Simulation summary

## reaction Mo(N(CH3)2)4* → Mo(N(CH3)2)3* + N(CH3)2* on Mo(321) precovered with 3.0 N(CH3)2 per nm², 1.67 nm² surface supercell
harmonic transition-state theory on RPBE//rev-vdW-DF2 results
remark: may be too fast, as any rise to the separated fragments isn't counted; the reactant is unbound in this method, so this means little
log10(kf/s⁻¹) at 200 °C: 9.9
log10(kf/s⁻¹) at 300 °C: 10.5
log10(kf/s⁻¹) at 400 °C: 10.9

## reaction IrCp(CO)2* → Ir(CO)2* + (Cp)* on Ir(111) precovered with 3.7 NH per nm², 1.61 nm² surface supercell
harmonic transition-state theory on rev-vdW-DF2 results
remark: this method missed its lab check on clean surfaces' barriers; an adsorbate's ring lies on the surface, and has nearly left its metal; the layer has a lower arrangement that the search missed; the search may have missed a lower arrangement of the layer; may be too fast, as any rise to the separated fragments isn't counted
log10(kf/s⁻¹) at 200 °C: 9.3
log10(kf/s⁻¹) at 300 °C: 10.1
log10(kf/s⁻¹) at 400 °C: 10.7